With DFT-PBEsol, we obtain for the bismuth impurity atom on the (111) facet of copper (Fm-3m, cubic) (unreconstructed stepped (332) surface, 11.7 Å wide terraces, close-packed B steps with triangular microfacets, one first-layer Cu at the step bottom replaced by Bi every 7.6 Å along the step) (remark: converged only to about 0.04 eV) a work function minus that of the bare surface of 0.04 eV. Calculations on the Lu + Re system (two neutral atoms in free space) (lowest-lying state found, central collision (b = 0), energy in the centre-of-mass frame) with scalar-relativistic MP2 (remark: not checked against measurements) yield a closest-approach distance at 300 eV of 0.970 Å. With HISS, we obtain for a zirconium substitutional on yttrium in cubic yttria (Y site surrounded by 6 O atoms averaging 2.28 Å away, m_tot(q = +1) = 0 μB, m_tot(q = 0) = 1 μB, q = +1 not in its ground-state configuration) (remark: such values missed their lab check) a vertical absorption energy for exciting an electron from the defect at charge 0 to the conduction band of 1.92 eV. With r2SCAN with semicore states, we obtain for an In atom (bonded to 6 O at 2.07 to 2.45 Å) in non-crystalline In-Ga oxide of metal composition In:Ga = 1:1 (pristine, quenched model 7) (remark: such values missed their lab check, which had only other elements; a learned potential made the glass) an indium-115 quadrupolar coupling C_Q of 217 MHz. Calculations on an O atom (bonded to 2 Ga; to 1 In and 2 Ga without the defect; 3.98 Å from the defect) at an O vacancy (charge +2; the missing O was bonded to 1 In and 2 Ga; nearest metals Ga at 1.9 Å, In at 2.2 Å, Ga at 2.3 Å, Ga at 3.2 Å and Ga at 3.3 Å) in non-crystalline In-Ga oxide of metal composition In:Ga = 1:5 with DFT-r2SCAN (remark: not checked against measurements; a learned potential made the glass; without the cell's charged background, about 0.2 eV higher per unit of positive charge; with the core hole its sign may differ) yield a ΔEB(O 1s, initial state) with respect to the pristine-film O average of -0.29 eV and an O 1s binding energy shift in the initial-state approximation, relative to the same atom without the defect of -0.02 eV. With HISS, we obtain for a Si dangling bond (backed by three Si, a centre of the Pb family) near the interface of SiO2 layer on Si(110) (0.7 Å into the Si from interface 2, total charge 0, reaction: Si• + HF → Si-F + H) (remark: one path at one site in one model; an end point may not be fully relaxed; not checked against measurements) an E(separated products) − E(separated reactants) of 0.49 eV. With harmonic transition-state theory on RPBE//rev-vdW-DF2, we obtain for the reaction AlBr* + H* → Al* + HBr* on Al-terminated D023-ZrAl3(110) (remark: the path's real top is probably higher; only an estimate, as no saddle converged) a log10 of the forward rate constant in s⁻¹ at 200 °C, per site at unit coverages of -3.7, a log10 of the forward rate constant in s⁻¹ at 300 °C, per site at unit coverages of -0.5, a log10 of the forward rate constant in s⁻¹ at 400 °C, per site at unit coverages of 1.7 and a log10 of the backward rate constant in site⁻¹ s⁻¹ at 300 °C and unit coverages of 11.7. With DD-RSH-CAM, we obtain for the iron interstitial in bromellite (beryllium oxide) (remark: the guest may have taken a host atom's site) a distance between Fe and its nearest neighbor O in the +3 charge state of 1.79 Å, a distance between Fe and its nearest neighbor O in the +2 charge state of 1.87 Å, a distance between Fe and its nearest neighbor O in the +1 charge state of 1.91 Å and a distance between Fe and its nearest neighbor O in the 0 charge state of 1.94 Å. With PBEsol (partly with r2SCAN force constants) + T-matrix and Boltzmann transport, we obtain for an iridium substitutional on indium in indium gallium zinc oxide (R3m, rhombohedral) (modeled as ordered, uncharged defects at 1E20/cm³) (remark: the same calculation in r2SCAN missed its lab check; the real, disordered material conducts heat much less well) a mode-averaged phonon-defect scattering rate at ν = 0.5 THz of 0.014 ns⁻¹, a mode-averaged phonon-defect scattering rate at ν = 1 THz of 0.19 ns⁻¹, a mode-averaged phonon-defect scattering rate at ν = 1.5 THz of 0.75 ns⁻¹, a mode-averaged phonon-defect scattering rate at ν = 2 THz of 1.9 ns⁻¹, a mode-averaged phonon-defect scattering rate at ν = 3 THz of 19 ns⁻¹ and a mode-averaged phonon-defect scattering rate at ν = 4 THz of 25 ns⁻¹. With DD-PBE0 on HSE06 geometries, we obtain for a defect pair of the hydrogen interstitial and a lanthanum substitutional on zirconium in monoclinic zirconium dioxide (charge +1, spin 1/2, about C1 symmetry, nucleus: Zr with 7 O at 2.03 to 2.45 Å, 2.06 Å from the atom with the most spin) (remark: a lower, rearranged state exists) a quadrupole interaction constant eQV_zz/h for zirconium-91 of 29.5 MHz and a Voronoi spin population of the atom of -0.015 electrons. Calculations on a defect pair of a strontium substitutional on hafnium and a niobium substitutional on hafnium in monoclinic hafnia (P21/c, monoclinic) (charge -2, spin 1/2, about C1 symmetry, nucleus: Hf with 7 O at 2.04 to 2.25 Å, 3.55 Å from the atom with the most spin) with r2SCAN on HSE06 geometries (remark: hardly checked against measurements for such a metal; the isotropic part lacks core polarization) yield an A_iso(¹⁷⁷Hf) of 5.83 MHz and a dipolar ¹⁷⁷Hf hyperfine coupling constant T (A∥ = a_iso + 2T) of 0.24 MHz. With r2SCAN-D4//ωB97X-D3(BJ) (ωB97X-V for some structures), we obtain for the product complex (PC) for RuHF4 + H2 → RuH2F3 + HF (protolysis, gas phase) (S = 3/2) (remark: not checked against measurements) an enthalpy relative to the separated reactants at 298 K of 101.9 kJ mol⁻¹. With r2SCAN+rVV10//rev-vdW-DF2, we obtain for the reaction Ti(N(CH3)2)3(Cp)* → Ti(N(CH3)2)2(Cp)* + N(CH3)2* on Si-terminated C54-TiSi2(111) precovered with 4.4 I per nm² (surface cell area 1.82 nm²) (remark: the same calculation in rev-vdW-DF2 missed its lab check on clean surfaces' barriers; the layer rearranges into a higher form than its reference, and a lower one may exist) an activation barrier relative to the adsorbed reactant of 1.04 eV and a TS energy vs. gas-phase reactant of 0.45 eV. Calculations on an ordered monolayer of the phosphonic acid C2H7O3P (R-PO(OH)2 → RPO3H* + ½ H2, R = ethyl) on pristine (111) facet of Ni (packing density 4.81 molecules/nm², 1 per supercell) with BEEF-vdW on rev-vdW-DF2 geometries (remark: not checked against measurements; uncertain by about 0.2 μB) yield a spin moment of the ferromagnetic slab after coating minus that before of 0.2 μB per molecule. Calculations on a pair of substitutional tungsten (replacing aluminum) and interstitial oxygen atoms in aluminum (Fm-3m, cubic) (supercell of 108 sites, pair distance 3.44 Å, 2 shared host neighbours, O with 4 neighbouring Al) with PBEsol on rescaled r2SCAN geometries (remark: not checked against measurements; may not be converged with the k-mesh) yield an Eb (positive if bound) of 0.005 eV. With r2SCAN ΔSCF on r2SCAN+rVV10 geometries, we obtain for an O atom (in C2H6AlO; bonded to C and Al; accepting an H bond from O) of the adsorbed product of the step O-AlMe2* + H2O2 → O-AlMe(OMe)* + H2O (earlier: AlMe3 monomer binds at O-H and loses Me as CH4) on hydroxylated α-Al2O3(0001), with 15.3 bridging OH per nm² (coverage 0.73 per nm²) (remark: its lab check passed, but had no case like this; the product may have lower forms) an O 1s BE (vs. E_vac of the adsorbate-free surface, one-point calibration to experiment) of 535.45 eV, an O 1s binding energy shift relative to the substrate peak of 1.21 eV, a ΔBE_initial(O 1s) vs. substrate peak of 0.50 eV and a final-state contribution to the O 1s core-level shift relative to the substrate peak of 0.71 eV. With r2SCAN-D4//rev-vdW-DF2, we obtain for solid Ti(C8H14NO2)2(OtBu)2 (C8H14NO2 has SMILES CC1(C)COC(C(C)(C)[O-])=N1) (ordered model of a disordered molecular solid, space group P21/c, 4 formula units in the primitive cell, assumed isostructural with the zirconium analog) (remark: the same calculation in rev-vdW-DF2 missed its lab check on differences between like compounds) an electronic energy change on sublimation (no vibrational terms) of 117.8 kJ mol⁻¹, a sublimation enthalpy at 298 K, estimated as the static lattice energy magnitude minus 2RT of 112.8 kJ mol⁻¹ and a D4 vdW part of the vibrationless sublimation energy of 85.9 kJ mol⁻¹. Calculations on the second transition state in the aqueous cleavage of the Si-N bond of Si(NHSiH3)(NH2)2-NH2 (a cluster model of silicon nitride) by water (helped by NH3) (3 further explicit waters, etchant at 1 mol/L, associative path; at this point: H transfer) with B3LYP-D4/C-PCM yield an interatomic distance r(Si-N) for the bond to the departing group of 1.855 Å and a magnitude of the imaginary wavenumber of 1090 cm⁻¹. Calculations on a magnesium substitutional on indium in c-indium(III) oxide (In site surrounded by 6 O atoms averaging 2.19 Å away, m_tot(q = 0) = 1 μB, m_tot(q = -1) = 0 μB, q = -1 not in its ground-state configuration) with DFT-HSE06 (remark: the same atoms are lower as another defect; from an extrapolated curve; such values missed their lab check) yield a lattice relaxation energy in charge state 0, starting from the relaxed structure of charge state -1 of 0.82 eV and a Huang–Rhys factor for lattice relaxation after the charge-state change -1 → 0, evaluated in charge state 0 of 23. With DFT-r2SCAN, we obtain for Ca migration by the vacancy mechanism in NbC (Fm-3m) (on Nb's site, paired with a vacancy of Nb) (remark: not checked against measurements; activation energies built on it missed their lab check) an activation energy for migration in three dimensions of 4.89 eV and an E_saddle,max (solute hops) − E_min (solute–vacancy pair) of 3.67 eV. Calculations on the reaction Al(N(CH3)2)3* → Al(N(CH3)2)2* + N(CH3)2* on Al-terminated RuAl(100) precovered with 16.1 O per nm² (1.61 nm² cell) with harmonic transition-state theory on r2SCAN+rVV10//rev-vdW-DF2 (remark: the same calculation in rev-vdW-DF2 missed its lab check on clean surfaces' barriers; the surface itself rearranges; counts from the reactant's rearranged layer; the top may be too high, as its layer is in a higher form than the reactant's; may include a further rebuilding of the surface; any barrier to entering the layer is left out; only an estimate, as no saddle converged; may be too fast, as any rise to the separated fragments isn't counted) yield a log10 of the reactive uptake coefficient at 300 °C, excluding site blocking by the layer of 0.0. Calculations on the gas-phase dissociation AsCl2(OtBu) → AsCl(OtBu) + Cl with CCSD(T)//ωB97X-D3(BJ) (remark: not checked against measurements) yield a 0 K bond dissociation energy of 3.29 eV. With HSE06 on r2SCAN geometries, we obtain for interstitial Li at the As core of the 30° Shockley partial in GaAs (F-43m) (Burgers vector 1/6⟨112⟩, line along ⟨110⟩, glide plane (111), core structure: glide set, with its core atoms paired along the line, one defect per 16.0 Å of line) (remark: not checked against measurements) a thermodynamically stable defect charge state at the core, midgap Fermi level of -1 e and a most stable charge state in the bulk with the Fermi level at mid-gap of 1 e. With rev-vdW-DF2, we obtain for the band of the antisymmetric C-H stretch of CH3 bonded to C (4 modes per cell) at the reacting site after the step O-SiMe3* + SiH2(NEt2)2 → O-SiH2(NEt2)* + SiMe3(NEt2) (earlier: SiMe3(NMe2) binds at O-H and loses NMe2 as HNMe2) on α-cristobalite SiO2(101) with 4.9 single silanols per nm² (1.6 nm² cell) (remark: the product may have lower forms) an avg. bond length (stretching bonds) of 1.102 Å.